Calculated properties

compound  system  theory  remark  result
Al2O3(0001) (α phase, clean surface)  ordered monolayer of C6H6O (R-OH → RO* + H*, R = phenyl, H* on a surface anion), surface density 2.56 molecules per nm², 1 in each cell  BEEF-vdW on rev-vdW-DF2 geometries  not checked against measurements  monolayer formation energy per molecule from the uncoated substrate and the vapor (negative values favorable) -1.85 eV
adsorbate-free Cu2O(111)  ordered monolayer of the phosphonic acid C6H7O3P (R-PO(OH)2 → RPO3H* + H*, R = phenyl, H* on a surface anion), surface density 3.23 molecules per nm², 1 in each cell  rev-vdW-DF2  not checked against measurements; a non-stoichiometric surface may be more stable; includes a rearrangement of the surface  monolayer formation energy per molecule from the uncoated substrate and the vapor (negative values favorable) -2.46 eV; ΔE_rxn per unit area (vs uncoated surface + gas, negative if exothermic) -7.9 eV/nm²
pristine (111) facet of Cu  ordered monolayer of the thiol C6HF5S (R-SH → RS* + ½ H2, R = pentafluorophenyl), surface density 3.04 molecules per nm², 1 in each cell  r²SCAN+rVV10 on rev-vdW-DF2 geometries  not checked against measurements; without the metal adatoms that real thiolates bind  monolayer formation energy per molecule from the uncoated substrate and the vapor (negative values favorable) -1.74 eV
pristine (0001) facet of Co  ordered monolayer of the amine C4H11N (R-NH2 → RNH2*, R = butyl), surface density 5.44 molecules per nm², 2 in each cell  optB88-vdW on rev-vdW-DF2 geometries  not checked against measurements  monolayer formation energy per molecule from the uncoated substrate and the vapor (negative values favorable) -1.11 eV
bare Au(111)  ordered monolayer of the thiol C12H26S (R-SH → RS* + ½ H2, R = dodecyl), 5.49 molecules per nm², 2 per cell  optB88-vdW on rev-vdW-DF2 geometries  not checked against measurements; without the metal adatoms that real thiolates bind; without the herringbone reconstruction  monolayer formation energy per molecule from the uncoated substrate and the vapor (negative values favorable) -1.74 eV
clean TiO2 anatase (101)  ordered monolayer of the thiol C12H10S (R-SH → RS* + H*, R = biphenyl-4-yl, H* on a surface anion), surface density 5.17 molecules per nm², 2 in each cell  BEEF-vdW on rev-vdW-DF2 geometries  not checked against measurements  monolayer formation energy per molecule from the uncoated substrate and the vapor (negative values favorable) -0.07 eV
hydroxylated α-cristobalite SiO2(101) with 4.9 OH/nm² as single silanols  ordered monolayer of the aminosilane C11H19NSi (O-H* + R-SiMe2(NMe2) → O-SiMe2R* + HNMe2, R = benzyl), surface density 2.45 molecules per nm², 2 in each cell  rev-vdW-DF2  not checked against measurements  monolayer formation energy per molecule from the uncoated substrate and the vapor (negative values favorable) -1.09 eV; ΔE_rxn per unit area (vs uncoated surface + gas, negative if exothermic) -2.7 eV/nm²
bare monoclinic HfO2(-111)  ordered monolayer of the phosphonic acid C6H7O3P (R-PO(OH)2 → RPO3H* + H*, R = phenyl, H* on a surface anion), 4.58 molecules per nm², 2 per cell  optB88-vdW on rev-vdW-DF2 geometries  not checked against measurements; a proton has passed between the heads, so the equation gives their average form  monolayer formation energy per molecule from the uncoated substrate and the vapor (negative values favorable) -3.11 eV
adsorbate-free TiN(100)  ordered monolayer of the alkyne C6H10 (R-C≡CH → RCC* + ½ H2, R = butyl), surface density 4.48 molecules per nm², 2 in each cell  r²SCAN+rVV10 on rev-vdW-DF2 geometries  not checked against measurements  monolayer formation energy per molecule from the uncoated substrate and the vapor (negative values favorable) -0.76 eV; work function of the unfunctionalized surface 2.79 eV
pristine (110) facet of Ta  ordered monolayer of the thiol C6H6S (R-SH → RS* + ½ H2, R = phenyl), surface density 5.21 molecules per nm², 2 in each cell  rev-vdW-DF2  not checked against measurements  monolayer formation energy per molecule from the uncoated substrate and the vapor (negative values favorable) -2.90 eV; ΔE_rxn per unit area (vs uncoated surface + gas, negative if exothermic) -15.1 eV/nm²; work function of the unfunctionalized surface 5.01 eV
bare W(110)  ordered monolayer of the thiol C12H10S (R-SH → RS* + ½ H2, R = biphenyl-4-yl), 4.72 molecules per nm², 2 per cell  BEEF-vdW on rev-vdW-DF2 geometries  not checked against measurements  monolayer formation energy per molecule from the uncoated substrate and the vapor (negative values favorable) -2.55 eV; work function of the unfunctionalized surface 5.06 eV
bare monoclinic ZrO2(-111)  ordered monolayer of the carboxylic acid C3H6O2 (R-COOH → RCOO* + H*, R = ethyl, H* on a surface anion), 2.25 molecules per nm², 1 per cell  r²SCAN+rVV10 on rev-vdW-DF2 geometries  not checked against measurements  monolayer formation energy per molecule from the uncoated substrate and the vapor (negative values favorable) -2.71 eV
bare wurtzite ZnO(10-10)  ordered monolayer of the phosphonic acid C4H11O3P (R-PO(OH)2 → RPO3H* + H*, R = butyl, H* on a surface anion), surface density 3.98 molecules per nm², 2 in each cell  BEEF-vdW on rev-vdW-DF2 geometries  not checked against measurements; a proton has passed between the heads, so the equation gives their average form  monolayer formation energy per molecule from the uncoated substrate and the vapor (negative values favorable) -2.77 eV
bare Ru(0001)  ordered monolayer of the amine C4H11N (R-NH2 → RNH2*, R = butyl), 3.97 molecules per nm², 1 per cell  BEEF-vdW on rev-vdW-DF2 geometries  not checked against measurements  monolayer formation energy per molecule from the uncoated substrate and the vapor (negative values favorable) -0.84 eV; work function of the unfunctionalized surface 5.23 eV
pristine (111) facet of Ir  ordered monolayer of the phosphonic acid C12H27O3P (R-PO(OH)2 → RPO3H* + ½ H2, R = dodecyl), surface density 4.49 molecules per nm², 2 in each cell  rev-vdW-DF2  not checked against measurements; a thicker slab probably binds a little more strongly  monolayer formation energy per molecule from the uncoated substrate and the vapor (negative values favorable) -2.16 eV; ΔE_rxn per unit area (vs uncoated surface + gas, negative if exothermic) -9.7 eV/nm²
pristine (110) facet of Mo  ordered monolayer of the sulfonic acid C8H18O3S (R-SO3H → RSO3* + ½ H2, R = octyl), surface density 3.58 molecules per nm², 1 in each cell  optB88-vdW on rev-vdW-DF2 geometries  not checked against measurements  monolayer formation energy per molecule from the uncoated substrate and the vapor (negative values favorable) -3.38 eV
H:Si(100)-(2×1) with one Si–H bond per dimer atom  ordered monolayer of the alkyne C12H5F17 (Si-H* + R-C≡CH → Si-CH=CHR*, R = 1H,1H,2H,2H-perfluorodecyl), surface density 2.26 molecules per nm², 2 in each cell  BEEF-vdW on rev-vdW-DF2 geometries  not checked against measurements  monolayer formation energy per molecule from the uncoated substrate and the vapor (negative values favorable) -2.75 eV
bare rutile SnO2(110)  ordered monolayer of the thiol C4H10S (R-SH → RS* + H*, R = butyl, H* on a surface anion), surface density 4.66 molecules per nm², 2 in each cell  r²SCAN+rVV10 on rev-vdW-DF2 geometries  not checked against measurements; sensitive to the slab's thickness; the slab's gap closes, so charge may pass between its sides  monolayer formation energy per molecule from the uncoated substrate and the vapor (negative values favorable) -1.74 eV